At the r2SCAN+rVV10 level, Mg5CrAs4 (No. 164) shows a formation enthalpy of -0.64 eV atom⁻¹.